DFT results

We ran r2SCAN+rVV10 on CsInSe2 [C2/c] and found that its Cs 5p electron count per atom (filled states) is 6.0, its normalized first moment of the occupied Cs 5p projected density of states about the VBM is -7.73 eV, its In 5s electron count per atom (filled states) is 1.0, its normalized first moment of the occupied In 5s projected density of states about the VBM is -5.41 eV, its In 5p electron count per atom (filled states) is 1.6 and its Se 4p electron count per atom (filled states) is 4.8.
We ran r2SCAN on CoPdAs4 [P2/m] and found that its Co 3d electron count per atom (filled states) is 7.9, its centre of gravity of the occupied Co 3d states with respect to the Fermi energy is -1.98 eV, its Pd 4d electron count per atom (filled states) is 9.0, its centre of gravity of the occupied Pd 4d states with respect to the Fermi energy is -4.13 eV, its As 4s electron count per atom (filled states) is 1.7 and its centre of gravity of the occupied As 4s states with respect to the Fermi energy is -11.09 eV.
When Rb2UOS3 [Immm] is calculated with r2SCAN+rVV10, the O 2p electron count per atom (filled states) is 4.4, the normalized first moment of the occupied O 2p projected density of states about the VBM is -3.80 eV, the S 3p electron count per atom (filled states) is 4.6 and the normalized first moment of the occupied S 3p projected density of states about the VBM is -1.34 eV.
When CaGa2Al6 [P4/mmm] is calculated with r2SCAN, the Ga 4s electron count per atom (filled states) is 1.1, the centre of gravity of the occupied Ga 4s states with respect to the Fermi energy is -6.85 eV, the Ga 4p electron count per atom (filled states) is 2.6, the centre of gravity of the occupied Ga 4p states with respect to the Fermi energy is -3.22 eV, the Al 3p electron count per atom (filled states) is 2.1 and the centre of gravity of the occupied Al 3p states with respect to the Fermi energy is -4.30 eV.
When Mg5Au4Al4 [I4/m] is calculated with r2SCAN, the Au 5d electron count per atom (filled states) is 9.7, the centre of gravity of the occupied Au 5d states with respect to the Fermi energy is -5.72 eV, the Al 3p electron count per atom (filled states) is 2.6 and the centre of gravity of the occupied Al 3p states with respect to the Fermi energy is -4.17 eV.
When Y3RuGa [Fmmm] is calculated with r2SCAN, the Y 4d electron count per atom (filled states) is 2.0, the centre of gravity of the occupied Y 4d states with respect to the Fermi energy is -1.82 eV, the Ru 4d electron count per atom (filled states) is 7.5, the centre of gravity of the occupied Ru 4d states with respect to the Fermi energy is -1.99 eV, the Ga 4s electron count per atom (filled states) is 1.2 and the centre of gravity of the occupied Ga 4s states with respect to the Fermi energy is -6.42 eV.
When Li4Cr3Sn5O16 [Cm] is calculated with r2SCAN+U, the O 2p electron count per atom (filled states) is 5.1 and the centre of gravity of the occupied O 2p states with respect to the Fermi energy is -6.04 eV.
We ran r2SCAN on CoV2S4 [C2/m] and found that its Co 3d electron count per atom (filled states) is 7.5, its centre of gravity of the occupied Co 3d states with respect to the Fermi energy is -2.71 eV, its V 3d electron count per atom (filled states) is 3.7, its centre of gravity of the occupied V 3d states with respect to the Fermi energy is -2.43 eV, its S 3p electron count per atom (filled states) is 4.7 and its centre of gravity of the occupied S 3p states with respect to the Fermi energy is -3.98 eV.
When MgPtAu [Cmcm] is calculated with r2SCAN, the Pt 5d electron count per atom (filled states) is 9.3, the centre of gravity of the occupied Pt 5d states with respect to the Fermi energy is -2.91 eV, the Au 5d electron count per atom (filled states) is 9.8 and the centre of gravity of the occupied Au 5d states with respect to the Fermi energy is -4.80 eV.
We ran r2SCAN+U on ZrVO4 [I41md] and found that its Zr 4d electron count per atom (filled states) is 1.7, its normalized first moment of the occupied Zr 4d projected density of states about the VBM is -4.68 eV, its V 3d electron count per atom (filled states) is 2.9, its normalized first moment of the occupied V 3d projected density of states about the VBM is -3.65 eV, its O 2p electron count per atom (filled states) is 4.9 and its normalized first moment of the occupied O 2p projected density of states about the VBM is -3.73 eV.
We ran r2SCAN+rVV10 on Cs2CeSnS4 [P2/m] and found that its Cs 5p electron count per atom (filled states) is 6.0, its normalized first moment of the occupied Cs 5p projected density of states about the VBM is -9.03 eV, its Ce 5d electron count per atom (filled states) is 2.1, its Ce 4f electron count per atom (filled states) is 1.0, its normalized first moment of the occupied Ce 4f projected density of states about the VBM is -1.37 eV and its Sn 5s electron count per atom (filled states) is 1.9.
We ran r2SCAN on Ta2Be3Al [P6_3/mmc] and found that its Ta 5d electron count per atom (filled states) is 3.9, its centre of gravity of the occupied Ta 5d states with respect to the Fermi energy is -1.78 eV, its Al 3p electron count per atom (filled states) is 2.0 and its centre of gravity of the occupied Al 3p states with respect to the Fermi energy is -3.41 eV.